Compound & Symmetry & Case & Theory & Remark & Result \\
\hline
CaTa4O11 & P6322 & Ge on Ta's site & r2SCAN, against HSE06's band edges & - & depth of the donor charge transition level from the CBM 3.83 eV; acceptor ionization energy 1.28 eV; min(E_T − E_V, E_C − E_T) for the deepest defect level 1.28 eV \\
trigonal Sn2ZrO6 & P-31m & Fe in an interstitial position & r2SCAN, against HSE06's band edges & - & depth of the donor charge transition level from the CBM 0.98 eV; acceptor ionization energy 4.61 eV; min(E_T − E_V, E_C − E_T) for the deepest defect level 2.32 eV \\
BaSrO2 & R-3m & interstitial Li & a hydrogen-like model (on r2SCAN's band mass) & a hydrogen-like estimate & depth of the donor charge transition level from the CBM 0.01 eV; min(E_T − E_V, E_C − E_T) for the deepest defect level 0.01 eV \\
BaAlBO4 & Cm & Cu on Al's site & r2SCAN, against HSE06's band edges & - & depth of the donor charge transition level from the CBM 5.00 eV; acceptor ionization energy 2.05 eV; min(E_T − E_V, E_C − E_T) for the deepest defect level 2.35 eV \\
rhombohedral Al2CO (aluminium monoxycarbide) & R-3m & H in an interstitial position & r2SCAN, against HSE06's band edges & - & depth of the donor charge transition level from the CBM 0.73 eV; min(E_T − E_V, E_C − E_T) for the deepest defect level 0.73 eV; acceptor ionization energy 1.03 eV; formation energy of interstitial H⁺ with the Fermi level at the valence band maximum 0.91 eV \\
tetragonal ZnMgTe2 & P-4m2 & Bi-for-Te substitution & r2SCAN+rVV10, against HSE06's band edges & - & depth of the donor charge transition level from the CBM 2.25 eV; acceptor ionization energy 1.10 eV; min(E_T − E_V, E_C − E_T) for the deepest defect level 1.10 eV \\
Ag2CdGeS4 & Pna21 & Cr on Ge's site & r2SCAN, against HSE06's band edges & - & depth of the donor charge transition level from the CBM 1.54 eV; acceptor ionization energy 1.60 eV; min(E_T − E_V, E_C − E_T) for the deepest defect level 0.46 eV \\
Zn4Te3Se & P-43m & interstitial P & r2SCAN+rVV10, against HSE06's band edges & - & depth of the donor charge transition level from the CBM 1.57 eV; acceptor ionization energy 1.21 eV; min(E_T − E_V, E_C − E_T) for the deepest defect level 0.87 eV \\